With HSE06 hybrid DFT, we obtain for the (110) surface of cubic Y₂ZnAl (Fm3̄m, No. 225) (t_film = 7.5 Å) a computed electronic band gap of 0.00 eV.
Calculations on the (010) surface of monoclinic Nb₂CoSi₂ (C2/m, No. 12) (t_film = 3.7 Å) with HSE06 hybrid DFT yield a computed electronic band gap of 0.00 eV.
Calculations on monoclinic Ca₂ScCu₉ (C2/m, No. 12) with r²SCAN+D3(BJ)-ATM yield a computed electronic band gap of 0.00 eV.
Calculations on the (100) surface of orthorhombic Mg₃Ag₃Zn₂ (Immm, No. 71) (t_film = 6.7 Å) with HSEsol yield a computed electronic band gap of 0.00 eV.